{"formula": "Mo8TaTi3", "sg": "Immm", "xc": "r2SCAN", "permittivity at 633 nm (ε1)": 0.30, "permittivity at 633 nm (ε2)": 30}
{"formula": "Sn3Ca4Sr3N2", "sg": "Cmmm", "xc": "r2SCAN", "bulk modulus [GPa]": 45}
{"formula": "Ti3SiC", "sg": "Cmcm", "xc": "r2SCAN", "interband ε2 (0.5 eV)": 43, "interband ε2 (0.75 eV)": 21, "interband ε2 (1 eV)": 19, "interband ε2 (1.25 eV)": 21, "interband ε2 (1.5 eV)": 19, "interband ε2 (2 eV)": 16}
{"formula": "GaPtNb", "sg": "F-43m", "xc": "r2SCAN shifted to the HSE06 gap", "direct absorption at 589 nm [per μm]": 28, "efficiency of an ideal solar cell 0.5 μm thick by direct absorption [%]": 31.9}